Simulation summary

| crystal | system | functional | remark | result |
|---|---|---|---|---|
| amorphous Al$_2$O$_3$ layer between TiN(001) electrodes | interface-1 | r2SCAN | one small model of the interface | number of N-Al bonds per unit area across the electrode/oxide interface 6.0 per nm²; avg. N-Al bond length, electrode-to-dielectric bonds 1.94 Å; number of Ti-O bonds per unit area across the electrode/oxide interface 11.2 per nm²; avg. Ti-O bond length, electrode-to-dielectric bonds 2.24 Å |
| amorphous Al$_2$O$_3$ sandwiched between TaN(001) electrodes, with extra oxygen at an areal density of 4.8 atoms/nm² | interface-1 | r2SCAN | one small model of the interface | number of N-Al bonds per unit area across the electrode/oxide interface 0.8 per nm²; avg. N-Al bond length, electrode-to-dielectric bonds 1.98 Å; number of Ta-O bonds per unit area across the electrode/oxide interface 10.3 per nm²; avg. Ta-O bond length, electrode-to-dielectric bonds 1.95 Å |